Simulation summary

| Compound | Space group | Theory | Formation energy [eV/atom] |
|---|---|---|---|
| Nd6TbTe8 | Fm-3m | r²SCAN | -1.71 |